{"compound": "CaNb2O6", "space_group": "P21/c", "system": "(21-1) surface", "method": "r²SCAN", "surface energy [J/m2]": 0.96}
{"compound": "AgAlP₂S₆(001) surface", "space_group": "#5", "method": "r²SCAN+rVV10", "surface energy [J/m2]": 0.14}
{"compound": "FeB(111) surface", "space_group": "#63", "method": "r²SCAN", "surface energy [J/m2]": 2.17}
{"compound": "CsBi₄Se₇(512̄) surface", "space_group": "#12", "method": "r²SCAN", "surface energy [J/m2]": 0.21}
{"compound": "SrLaIn", "space_group": "P63/mmc", "system": "(0001) surface", "method": "r²SCAN", "surface energy [J/m2]": 0.70}
{"compound": "Zr₃Mn₂Ni₄(1̄12) surface", "space_group": "#2", "method": "r²SCAN", "surface energy [J/m2]": 2.06}
{"compound": "MgVO₃(101̄7) surface", "space_group": "#148", "method": "r²SCAN", "surface energy [J/m2]": 1.12}
{"compound": "LaCu₅Sn(101̄2) surface", "space_group": "#194", "method": "r²SCAN", "surface energy [J/m2]": 1.30}
{"compound": "Zr₆NiAl₂(112̄0) surface", "space_group": "#189", "system": "no spin", "method": "r²SCAN", "surface energy [J/m2]": 1.82}
{"compound": "ZrAsTe(011) surface", "space_group": "#71", "method": "r²SCAN", "surface energy [J/m2]": 0.35}
{"compound": "BaAuGa(101̄3) surface", "space_group": "#194", "method": "DFT-LDA", "surface energy [J/m2]": 0.55}
{"compound": "Zr₂VAl₃(112̄0) surface", "space_group": "#166", "method": "r²SCAN", "surface energy [J/m2]": 1.97}
{"compound": "La6Ir2Pt", "space_group": "P-31m", "system": "(0001) surface", "method": "GGA-PBEsol", "surface energy [J/m2]": 0.72}
{"compound": "Cr₂Rh₃(100) surface", "space_group": "#63", "method": "r²SCAN+rVV10", "surface energy [J/m2]": 2.77}
{"compound": "V5Si3", "space_group": "I4/mcm", "system": "(111) surface", "method": "r²SCAN", "surface energy [J/m2]": 2.59}
{"compound": "In₂Ga₃As₃S₃(100) surface", "space_group": "#25", "method": "r²SCAN+rVV10", "surface energy [J/m2]": 0.70}
{"compound": "InSb2Te4", "space_group": "R-3m", "system": "(0001) surface", "method": "r²SCAN+rVV10", "surface energy [J/m2]": 0.17}
{"compound": "Pd₄PbAs₃(011) surface", "space_group": "#44", "method": "r²SCAN", "surface energy [J/m2]": 0.71}
{"compound": "Sc2PdIn", "space_group": "P4/mmm", "system": "(001) surface", "method": "r²SCAN", "surface energy [J/m2]": 1.44}
{"compound": "K₂SnSe₃(100) surface", "space_group": "#2", "method": "r²SCAN+rVV10", "surface energy [J/m2]": 0.24}
{"compound": "Y₂CoNi₅(101̄1) surface", "space_group": "#160", "method": "r²SCAN", "surface energy [J/m2]": 1.78}
{"compound": "In5Sn2Bi5", "space_group": "C2/m", "system": "(111) surface", "method": "r²SCAN+rVV10", "surface energy [J/m2]": 0.48}
{"compound": "Ir₇Sn₄B₃(101̄0) surface", "space_group": "#176", "method": "r²SCAN", "surface energy [J/m2]": 1.29}
{"compound": "Ge2VO6", "space_group": "C2/c", "system": "(110) surface", "method": "r²SCAN", "surface energy [J/m2]": 0.61}
{"compound": "ZrPtSi(101) surface", "space_group": "#62", "method": "GGA-PBEsol", "surface energy [J/m2]": 2.32}
{"compound": "Pd₃Bi₂S₂(211) surface", "space_group": "#199", "method": "r²SCAN+rVV10", "surface energy [J/m2]": 0.91}
{"compound": "SrTiSi3O9", "space_group": "P-6c2", "system": "(10-11) surface", "method": "r²SCAN", "remark": "perhaps lowered by a distortion", "surface energy [J/m2]": 1.38}
{"compound": "La₈LuSc₇O₂₄(201) surface", "space_group": "#2", "method": "r²SCAN", "surface energy [J/m2]": 1.23}
{"compound": "AgCuZnSnTe₄(110) surface", "space_group": "#82", "method": "r²SCAN", "surface energy [J/m2]": 0.37}
{"compound": "Be₂Ge₂AsP₃(210) surface", "space_group": "#5", "method": "r²SCAN", "surface energy [J/m2]": 1.11}
{"compound": "TlAgTe(012) surface", "space_group": "#62", "method": "r²SCAN+rVV10", "remark": "perhaps lowered by a distortion", "surface energy [J/m2]": 0.45}
{"compound": "Fe₁₅Pt₄₀In(010) surface", "space_group": "#1", "method": "r²SCAN", "surface energy [J/m2]": 2.02}